HfN3TiZr (P2/m), neutral antisite Zr on the Ti sublattice (Zr_Ti) (site 2 of 2), relative to the pure elements, supercell of 24 atoms; DFT-r2SCAN; energy of formation: 0.0 eV
HfN3Zr5 (Cmmm), neutral vacant Zr site (Va_Zr) (site 3 of 4), relative to the pure elements, supercell of 36 atoms; DFT-PBEsol; energy of formation: 4.2 eV